Calculated properties

With r2SCAN+D4 with independent particles and HSE06's gap, at 589 nm, we obtain for bismuth tellurochloride (BiTeCl) in P6_3mc (gap: HSE06, wavelength: 589, thickness: 500) a refractive index at 589 nm of 3.46 and a birefringence at 589 nm of 0.545.